crystal, symmetry, case, theory, remark, result
"(SH + H)/Ge(100)-(2×1) (one pair per dimer, all SH on one side of the row)", -, "surface S atom (bonded to Ge, and to Al of the adsorbate; 0.1 Å below the adsorbate-free surface's top heavy atom) beside the adsorbed product of the step S-H* + AlMe3 → S-AlMe2* + CH4, adsorption density 0.78 nm⁻²", r2SCAN on r2SCAN+rVV10 geometries, the product may have lower forms, "Q_Bader of S (ground state) -1.09 e; final-state Bader charge of S, including the core-hole charge -0.67 e"
"(OH + H)/Si(100)-(2×1) (one pair per dimer, all OH on one side of the row)", -, "S atom (in F2S, which has no bond to the surface; bonded to 2 F; accepting an H bond from O) of reacted SF4 (split into F2S (with no bond to the surface) and 2 × F (on Si)), adsorption density 0.85 nm⁻²", r2SCAN on r2SCAN+rVV10 geometries, "the surface is metastable, as it has a lower form; other products may be lower", Q_Bader of S (ground state) 1.34 e
tungstenite (tungsten disulfide), P6_3/mmc, "Mo–H defect pair (Mo(W)–H(i)), 2H polytype, at the measured lattice, charge +1, atom: S with 2 W at 2.39 to 2.40 Å and 1 Mo at 2.40 Å, 2.4 Å from the defect", DFT (r2SCAN), -, QTAIM atomic charge of S in the ground state -0.64 e; defect-induced change in the Bader charge on sulfur 0.04 e
molybdenite (molybdenum disulfide), P6_3/mmc, "Ta–vacancy defect pair (Ta(Mo)–Va(S)), 2H phase, at the experimental lattice parameters, q = -1", DFT (r2SCAN), the vacancy's electrons may be shared out unevenly, mean Bader charge per atom for 2 S atoms lying 4.0 Å from the defect center -0.66 e; mean Bader charge per atom for 2 Mo atoms lying 4.1 Å from the defect center 1.22 e
Ru(0001) with 1 ML of H in fcc sites, -, "S atom (in a molecule with no bond to the surface; bonded to H and C) of intact adsorbed HexSH, adsorption density 0.99 nm⁻²", r2SCAN on r2SCAN+rVV10 geometries, -, "Q_Bader of S (ground state) 0.03 e; final-state Bader charge of S, including the core-hole charge -0.01 e; adsorbate Bader electron gain in the core-hole state (overstates charge transfer) 0.37"
cubic zirconium nitride (ZrN), Fm-3m, "interstitial S (S(i)) diffusion, resting state: S_N + kicked-out N, values at the highest TS for 3D diffusion, S coordination: 4 N + 4 Zr, off-lattice host N", DFT (r2SCAN), -, Bader charge on S -1.04 e; Bader atomic volume of sulfur 14.9 Å^3
"hydroxylated β-Ga2O3(010) (5.8 terminal OH/nm², 5.8 bridging OH/nm²)", -, "S atom (in CH3O3S; bonded to 3 O and C; accepting an H bond from O) of the adsorbed product of the step OH* + MeSO3H → O3SMe* + H2O, adsorption density 0.73 nm⁻²", r2SCAN on r2SCAN+rVV10 geometries, the product may have lower forms, "Q_Bader of S (ground state) 3.21 e; final-state Bader charge of S, including the core-hole charge 2.38 e; adsorbate Bader electron gain in the core-hole state (overstates charge transfer) 0.14"
zinc-blende ZnS, F-43m, "Na on Zn's site next to a vacancy of S, charge -1, atom: S with 3 Zn at 2.28 Å and 1 Na at 2.63 Å, 2.6 Å from the defect", DFT (r2SCAN), -, QTAIM atomic charge of S in the ground state -1.01 e; defect-induced change in the Bader charge on sulfur -0.07 e